Simulation summary

FeNb3S6 [P6322], (0001) surface by r²SCAN -> surface energy σ 0.62 J/m²
(10-10) hexagonal RaSc(BO3)F2 surface [P-62c, No. 190] by r²SCAN (remark: perhaps lowered by a distortion) -> surface energy σ 0.87 J/m²
(1 1 0) orthorhombic Mn2CoSn3 surface [Cmmm, No. 65] by r²SCAN -> surface energy σ 0.89 J/m²
(1 0 0) monoclinic Ge5Te6 surface [C2/m, No. 12] by r2SCAN+D4 -> surface energy σ 0.33 J/m²